## atomic Co adsorbed on Co/Si-terminated CoSi(100) precovered with 15.4 Si per nm², 1.17 nm² cell
rev-vdW-DF2 results
remark: the surface itself rearranges; the layer rearranges into a higher form than its reference, and a lower one may exist
net Bader charge on the adsorbate: -0.62 e
work function change on adsorption: 0.00 eV
highest harmonic wavenumber of the adsorbate: 261 cm-1

## L21 Cu2InSc
DFT-r2SCAN results
remark: not checked against measurements
electron-phonon coupling constant λ: 0.292
transport electron-phonon coupling constant λ_tr: 0.324
logarithmic average phonon energy ω_log: 13.5 meV

## diamond cubic Si [Fd-3m], Nb on Si's site, charge 0, spin 1/2, about D2d symmetry, nucleus: Si with 4 Si at 2.35 to 2.36 Å, 3.84 Å from the atom with the most spin, mean of 4 alike
DFT-HSE06 results
net spin on the atom (in its Voronoi cell): -0.001 electrons
net p spin on the atom (in its PAW sphere): -0.001 electrons

## Ag2CaGe2 [I4/mmm], r2SCAN structure
DFT-HSE06 results
ballistic conductance per area (across the (001) plane): 0.552 ×10¹⁵ S/m²
ballistic conductance per area (across the (100) plane): 0.421 ×10¹⁵ S/m²
ballistic conductance per area (across the (110) plane): 0.442 ×10¹⁵ S/m²
ballistic conductance per area (across the (101) plane): 0.450 ×10¹⁵ S/m²
ballistic conductance per area (across the (111) plane): 0.446 ×10¹⁵ S/m²

## Al3Ti (103) [I4/mmm], outer planes as cut: Al/Al/Ti/Al at depths of 0.0/0.6/1.1/1.7 Å, axes: 3.8 × 3.8 × 8.6 Å
optB88-vdW//rev-vdW-DF2 results
remark: not checked against measurements
work function: 4.47 eV

## oxygen-deficient Mg-doped rutile TiO2 (1 Ti-site Mg and 1 O vacancy in 8 f.u.), lowest arrangement found, (110) film at +2% biaxial strain, space group P1, the ideal rutile cell's axes a ≤ b, single domain at 0 K and fixed strain
DFT-PBEsol results
remark: the same calculation in r2SCAN+rVV10 missed its lab check; for one orientation of the dopants; the cell is polar, so this may be a frozen ferroelectric's response; undoped rutile TiO2 comes out much too soft
lowest principal static permittivity: 48.5
middle principal static permittivity: 57.4
highest principal static permittivity: 231

## the gas-phase dissociation Rh(acac)(C4H6)⁻ → Rh(C4H6)⁻ + acac, acac: acetylacetonato, ligand: butadiene
ωB97M-V//ωB97X-D3(BJ) results
remark: not checked against measurements; a ground state's spin is unsure
dissociation energy at 0 K: 4.13 eV

## In2O3 in the amorphous phase, O atom (bonded to 4 In; 3.13 Å from the defect) at interstitial H (charge +1; as a hydroxyl; nearest metals In at 2.5 Å, In at 2.5 Å, In at 2.7 Å, In at 2.8 Å and In at 2.9 Å)
LAK on r2SCAN geometries results
remark: such values missed their lab check; a learned potential made the glass; the sign means little, as η is near 1
quadrupole coupling C_Q of ¹⁷O: 1.73 MHz

## 4H-SiC [P63mc], As on Si's site next to a vacancy of C, on the hexagonal site of Si and the quasi-cubic site of C, net spin 0 μB at charge +3 and 1 μB at charge +2
DFT-HSE06 results
remark: the pair isn't bound at some charges
mass-weighted displacement ΔQ between the charge states (+3/+2): 1.89 amu^½ Å
largest displacement of an atom between the charge states (+3/+2): 0.19 Å

## Al(CH3)3 adsorbed on Rh(211)
rev-vdW-DF2 results
remark: some starts fell apart, so it may be short-lived
zero-point energy change on adsorption: 0.01 eV
net Bader charge on the adsorbate: 0.76 e
work function change on adsorption (one adsorbate per 1.07 nm²): -0.76 eV
highest harmonic wavenumber of the adsorbate: 3009 cm-1

## HfO2/SiO2/Si(001), O atom (bonded to 2 Si at 1.62 Å with an angle of 147°; 3.4 Å from the defect's centre; 2.5 Å into the amorphous SiO2 from the Si/SiO2 interface at the channel's upper face) at a Si dangling bond (backed by two Si and one O) with added CH3 (charge 0; 0.2 Å into the amorphous SiO2 from the Si/SiO2 interface at the channel's upper face) in a stack
r2SCAN ΔSCF on HSE06 geometries results
remark: atoms' shifts narrowly missed their lab check; one small model of the interface
core-level O 1s binding-energy shift (relative to the mean line inside the amorphous SiO2 on the channel's upper face without the defect): 0.00 eV

## beta-N4Si3 [P63/m], Gd(Si)
DD-RSH-CAM results
remark: this charge state isn't settled
distance from the Gd atom to its nearest neighbour, N (charge -1): 2.13 Å
displacement of the Gd atom from the lattice site (charge -1): 0.17 Å

## PtO⁺ + OH dissociation channel of isolated PtO(OH)⁺
ωB97M-V//ωB97X-D3(BJ) results
remark: not checked against measurements; unsure, as CCSD(T) disagrees; the double hybrid and the other functionals disagree
dissociation energy at 0 K: 3.05 eV

## Si-Ge bond breaking by H2O, with assistance from NH3, in the water-solvated SiH2(GeH3)-GeH3 cluster model of SiGe, 3 further explicit waters, etchant at 1 mol/L, direct path with no adduct
ωB97M-V/C-PCM//B3LYP-D4 results
remark: this method missed its lab check; the change with temperature is unreliable; ωB97M-V's barriers for Ge and SiGe are far above those from measured etch rates
log10 of the Eyring rate per bond in s⁻¹ (80 °C, 1 mol/L of etchant): 0.0

## rutile TiO2 with 1 Sn for Ti in 8 formula units, stress-free, space group C2/m, the ideal rutile cell's axes a ≤ b
PBEsol on r2SCAN+rVV10 geometries results
remark: not checked against measurements
mean Born effective charge of Ti along a: 6.06 e
mean Born effective charge of Ti along b: 6.06 e
mean Born effective charge of Ti along c: 7.39 e
mean Born effective charge of Sn along a: 4.74 e
mean Born effective charge of Sn along b: 4.74 e
mean Born effective charge of Sn along c: 5.22 e

## an isolated pair of neutral As and La atoms, lowest electronic state found, spin-unrestricted
scalar-relativistic r2SCAN results
expectation value of S² (0.3 Å apart): 2.01
expectation value of S² (0.35 Å apart): 2.01
expectation value of S² (0.4 Å apart): 0.00
expectation value of S² (0.45 Å apart): 0.00
expectation value of S² (0.5 Å apart): 2.00
expectation value of S² (0.6 Å apart): 12.01

## amorphous phase of In-Ga-Zn-O with 1:1:2 cation stoichiometry, O atom (neighbours Ga at 1.81 Å (which has 3 O), Zn at 1.99 Å (4 O), In at 2.10 Å (6 O); 2.8 Å from the defect) at an O vacancy (charge +1; the missing O was bonded to 2 Ga and 1 Zn; nearest metals Ga at 1.5 Å, Ga at 1.8 Å, Zn at 2.0 Å, In at 3.2 Å and Zn at 3.2 Å)
LAK on r2SCAN geometries results
remark: a learned potential made the glass; the structure isn't a minimum in HSE06; this form is never the stable one in HSE06
net s spin on the atom (in its PAW sphere): 0.003 electrons
net p spin on the atom (in its PAW sphere): 0.058 electrons

## gas-phase ligand-exchange reaction GaF3 + AlCl3 → GaClF2 + AlCl2F
ωB97M-V//ωB97X-D3(BJ) results
remark: not checked against measurements
reaction enthalpy at 298 K: -58.5 kJ/mol
Gibbs energy of reaction at 100 °C and 1 bar: -65.1 kJ/mol
Gibbs energy of reaction at 200 °C and 1 bar: -66.8 kJ/mol
Gibbs energy of reaction at 300 °C and 1 bar: -68.6 kJ/mol
Gibbs energy of reaction at 400 °C and 1 bar: -70.4 kJ/mol

## the gas-phase reaction TaI5 + HF → TaFI4 + HI
PBE0-D3(BJ) results
reaction enthalpy at 298 K: -26.9 kJ/mol
reaction entropy at 298 K and 1 bar: 15 J/(mol K)

## amorphous phase of In-Ga-Zn-O with 2:2:1 cation stoichiometry, In atom (with a share of the trapped electrons; neighbours O at 2.08, 2.28, 2.32 and 2.46 Å; nearest metal Zn at 2.61 Å; 3.8 Å from the defect) at interstitial H (charge -1; as a hydroxyl; nearest metals Zn at 2.4 Å, In at 2.7 Å, In at 2.8 Å, Ga at 2.9 Å and In at 3.1 Å)
HSE06 ΔSCF on r2SCAN geometries results
remark: not checked against measurements; a learned potential made the glass; metals trap two of the electrons, and in HSE06 such forms are almost never as stable as charge +1; without the cell's charged background, about 0.2 eV higher per unit of positive charge
core-level In 3d binding-energy shift (relative to its element's mean in the defect-free film): -0.56 eV

## lone Mo ad-atom on Ti(0001)
transition-state theory on r2SCAN+rVV10 with PBEsol's prefactor results
remark: this method missed its lab check on barriers; functionals disagree on its spin; only a scale, as the barrier is under 3 kT
rate per path of hopping in the easiest direction (25 °C): 2.2e+11 s⁻¹
rate per path of hopping in the easiest direction (100 °C): 3.4e+11 s⁻¹
rate per path of hopping in the easiest direction (250 °C): 5.4e+11 s⁻¹
rate per path of hopping in the easiest direction (400 °C): 7e+11 s⁻¹

## am-InGaZnO4 with a surface OH concentration of 6.9 per nm², surface Ga atom (bonded to 3 O, and to N of the adsorbate; 1.0 Å below the adsorbate-free surface's top heavy atom) beside the adsorbed product of the step O-H* + Ti(NMe2)4 → O-Ti(NMe2)3* + HNMe2, coverage 0.86 per nm²
r2SCAN+rVV10 results
remark: one small patch, and a learned potential made the glass; the surface is metastable, as it has a lower form; the product may have lower forms
shortest bond length Ga-O: 1.83 Å
longest bond length Ga-O: 1.89 Å
bond length Ga-N (to the adsorbate): 1.96 Å

## monoclinic HfO2, Mg(Hf), charge -1, spin 1/2, about C1 symmetry, nucleus: Hf with 7 O at 2.03 to 2.22 Å, 2.16 Å from the atom with the most spin
DFT-HSE06 results
remark: this charge is never the stable one; the isotropic part lacks core polarization
principal ¹⁷⁷Hf hyperfine value (smallest in size): -18.2 MHz
principal ¹⁷⁷Hf hyperfine value (middle in size): -18.9 MHz
principal ¹⁷⁷Hf hyperfine value (largest in size): -21.2 MHz

## Si-Br hydrolysis of SiH(SiH3)2-Br by H2O (halogen-etched Si cluster model, aqueous), 3 further explicit waters, in pure water, associative path
ωB97M-V/C-PCM//B3LYP-D4 results
remark: this method missed its lab check; the change with temperature is unreliable; rough, as its top isn't a saddle
log10 of the Eyring rate per bond in s⁻¹ (80 °C, in pure water): 7.7
log10 of the Eyring rate per bond in s⁻¹ (160 °C, in pure water): 7.4